DFT results

Cr2 S4 Zr1(001) surface [C2/m], 5.4 Å film
functional: PBEsol
mean NN distance: 2.353 Å
slab thickness between the outermost nuclei: 3.066 Å
smallest interatomic separation: 2.261 Å

Cu2 Ge1 Te4 Tl2(110) surface [Fmm2], 12.4 Å film
functional: HSE06
mean NN distance: 2.740 Å
slab thickness between the outermost nuclei: 11.49 Å
smallest interatomic separation: 2.553 Å

CaPt2Ga2 [P4/nmm], (100) surface, 8.2 Å film
functional: r²SCAN
mean NN distance: 2.601 Å
slab thickness between the outermost nuclei: 6.775 Å
smallest interatomic separation: 2.454 Å

AuCu3 [Pmmm], (110) surface, 6.4 Å film
functional: r²SCAN
mean NN distance: 2.533 Å
slab thickness between the outermost nuclei: 4.466 Å
smallest interatomic separation: 2.489 Å

Lu1 Pb2(100) surface [I4/mmm], 7.7 Å film
functional: r²SCAN
mean NN distance: 3.218 Å
slab thickness between the outermost nuclei: 6.295 Å
smallest interatomic separation: 3.152 Å

As2 Nb5 Si1(100) surface [I4/mcm], 10.0 Å film
functional: r²SCAN
mean NN distance: 2.598 Å
slab thickness between the outermost nuclei: 9.081 Å
smallest interatomic separation: 2.545 Å

Co2Pt [Pnma], (100) surface, 7.7 Å film
functional: r²SCAN
mean NN distance: 2.453 Å
slab thickness between the outermost nuclei: 6.450 Å
smallest interatomic separation: 2.416 Å

Hg1 Se6 Sn5(010) surface [C2/m], 12.5 Å film
functional: PBEsol
mean NN distance: 2.727 Å
slab thickness between the outermost nuclei: 10.67 Å
smallest interatomic separation: 2.522 Å